Computed values

We ran HSEsol+SOC on LiAgCu (P3m1) and found that its volume is 14.4 Å³ per atom.
When RhAl3 (Cmcm) is calculated with r2SCAN meta-GGA (remark: without LO-TO splitting), the highest zone-center phonon frequency is 400 cm⁻¹.
We ran r2SCAN+D3(BJ)-ATM on Ta2NbTi3C3 (P3m1) and found that its volume is 13.3 Å³ per atom.
We ran vdW-DF-C09 on Li2YBiTe4 (P2/m) and found that its volume is 28.7 Å³ per atom.